Simulation summary

Task: estimate the r2SCAN result for Ca2MgRh2Sn3 in Cm.
Answer: plasma frequency 3.72 eV, v_F,rms 5.22 ×10⁵ m/s, product of resistivity and mean free path 19.5 ×10⁻¹⁶ Ω m², minimum plasma frequency 3.07 eV, largest intraband plasma frequency 4.49 eV and resistivity scaling figure of merit ρλ for the best axis 13.7 ×10⁻¹⁶ Ω m²

Task: estimate the r2SCAN+rVV10 shifted to the HSE06 gap result for H7N2O4P in P212121.
Answer: index of refraction along a at a wavelength of 589 nm 1.56, index of refraction along b at a wavelength of 589 nm 1.57 and refractive index for 589 nm light polarised parallel to the c-axis 1.56